Simulation summary

[r²SCAN + T-matrix and Boltzmann transport] 3C-SiC [#216], Cr atom occupying a C lattice site (Cr_C), 1 × 10²⁰ defects per cm³ in the +1 charge state, 3 unpaired spins each, chromium displaced to an interstitial-like position next to its vacated site, excluding scattering by free carriers (remark: this method missed its lab check on dopants that give free carriers; leaves out scattering by the defect's spin or reorientation): mean inverse phonon lifetime at 2 THz from the defect mass difference alone = 0.15 ns⁻¹, mean inverse phonon lifetime at 3 THz from the defect mass difference alone = 0.88 ns⁻¹, mean inverse phonon lifetime at 4 THz from the defect mass difference alone = 3.6 ns⁻¹, mean inverse phonon lifetime at 6 THz from the defect mass difference alone = 44 ns⁻¹, mean inverse phonon lifetime at 8 THz from the defect mass difference alone = 110 ns⁻¹, mean inverse phonon lifetime at 12 THz from the defect mass difference alone = 42 ns⁻¹
[HSE06 (partly with r²SCAN force constants) + T-matrix and Boltzmann transport] beta-Ga₂O₃, Be atom occupying a Ga lattice site (Be_Ga), 1 × 10²⁰ defects per cm³ on tetrahedral gallium sites, each of charge -1, excluding scattering by free electrons and holes (remark: the same calculation in r2SCAN missed its lab check on dopants that give free carriers; the change in the bonds probably reaches beyond the atoms calculated): mean inverse phonon lifetime at 1.5 THz from the defect mass difference alone = 0.27 ns⁻¹, mean inverse phonon lifetime at 2 THz from the defect mass difference alone = 0.95 ns⁻¹, mean inverse phonon lifetime at 3 THz from the defect mass difference alone = 3.7 ns⁻¹, mean inverse phonon lifetime at 4 THz from the defect mass difference alone = 15 ns⁻¹, mean inverse phonon lifetime at 6 THz from the defect mass difference alone = 50 ns⁻¹
[r²SCAN + T-matrix and Boltzmann transport] alpha-Al₂O₃, Au atom occupying an Al lattice site (Au_Al), defects of charge +2 at 1 × 10²⁰ cm⁻³, no scattering by free electrons or holes (remark: this method missed its lab check on dopants that give free carriers): mean inverse phonon lifetime at 2 THz from the defect mass difference alone = 5.2 ns⁻¹, mean inverse phonon lifetime at 3 THz from the defect mass difference alone = 96 ns⁻¹, mean inverse phonon lifetime at 4 THz from the defect mass difference alone = 560 ns⁻¹, mean inverse phonon lifetime at 6 THz from the defect mass difference alone = 82 ns⁻¹, mean inverse phonon lifetime at 8 THz from the defect mass difference alone = 69 ns⁻¹, mean inverse phonon lifetime at 12 THz from the defect mass difference alone = 43 ns⁻¹
[r²SCAN + T-matrix and Boltzmann transport] wurtzite ZnO [P63mc], P on Zn's site, charge +3, no free-carrier scattering, 1e20 defects/cm³ (remark: this method missed its lab check on dopants that give free carriers): mean inverse phonon lifetime at 1.5 THz from the defect mass difference alone = 0.23 ns⁻¹, mean inverse phonon lifetime at 2 THz from the defect mass difference alone = 0.73 ns⁻¹, mean inverse phonon lifetime at 3 THz from the defect mass difference alone = 7.3 ns⁻¹, mean inverse phonon lifetime at 4 THz from the defect mass difference alone = 19 ns⁻¹
[r²SCAN + T-matrix and Boltzmann transport] C [Fd-3m], Zn on C's site, charge +1, 3 unpaired electrons, no free-carrier scattering, 1e20 defects/cm³ (remark: this method missed its lab check on dopants that give free carriers; leaves out scattering by the defect's spin or reorientation): mean inverse phonon lifetime at 4 THz from the defect mass difference alone = 1.1 ns⁻¹, mean inverse phonon lifetime at 6 THz from the defect mass difference alone = 9.1 ns⁻¹, mean inverse phonon lifetime at 8 THz from the defect mass difference alone = 71 ns⁻¹, mean inverse phonon lifetime at 12 THz from the defect mass difference alone = 300 ns⁻¹, mean inverse phonon lifetime at 16 THz from the defect mass difference alone = 80 ns⁻¹, mean inverse phonon lifetime at 24 THz from the defect mass difference alone = 75 ns⁻¹